DFT results

rutile SnO2 [P42/mnm], Ag on Sn's site, charge -1, spin 1, about D2h symmetry, nucleus: Sn with 6 O at 2.02 to 2.08 Å, 3.71 Å from the atom with the most spin, mean of 4 alike | hybrid DFT (HSE06) (remark: the isotropic part lacks core polarization) | principal ¹¹⁹Sn hyperfine coupling constant of smallest magnitude: 14.5 MHz | ¹¹⁹Sn hyperfine A-tensor eigenvalue with the second-largest absolute value: 20.9 MHz | largest-magnitude principal value of the ¹¹⁹Sn hyperfine tensor: 21.9 MHz
alpha-quartz SiO$_{2}$, Ga$_\text{Si}$-Sn$_\text{Si}$ pair, charge 0, spin 1/2, about C1 symmetry, nucleus: Sn with 4 O at 1.89 to 2.00 Å, part of the defect, 2.0 Å from the atom with the most spin | hybrid DFT (HSE06) (remark: the isotropic part lacks core polarization) | principal ¹¹⁹Sn hyperfine coupling constant of smallest magnitude: 326 MHz | ¹¹⁹Sn hyperfine A-tensor eigenvalue with the second-largest absolute value: 328 MHz | largest-magnitude principal value of the ¹¹⁹Sn hyperfine tensor: 362 MHz